Calculated properties

Within optB88-vdW//rev-vdW-DF2, the reaction Ru(CH2CHCHCH2)(PhEt)* + O* → Ru(CH2CHCHCH2)* + cyclo[C(CH2CH3)(O)CHCHCHCHCH]* on Ru(0001) (PhEt: ethylbenzene) (remark: this method puts whole depositions too far uphill) is found to have a reaction energy at infinite separation of the adsorbed species of 0.42 eV.

N2H4(a) → 2 NH2(a) over Mo(111) was studied in optB88-vdW//rev-vdW-DF2 (remark: not checked against measurements), where its reaction energy at infinite separation of the adsorbed species equals -2.92 eV.

Within ωB97M-V//r2SCAN+rVV10, the reaction O-H* + AlCl3 → O-AlCl2* + HCl on SiOCH, modeled as methylated amorphous SiO2 with 2.8 Si-CH3 and 1.4 OH per nm² (1.45 nm² cell) (remark: not checked against measurements; one patch of a glass that a learned potential made; the slab may have a lower form) is found to have an energy change of reaction from isolated reactants to adsorbed products of -0.76 eV, an energy of the separated products relative to the separated reactants of -0.31 eV and a reaction energy for desorption of the gaseous product of 0.45 eV.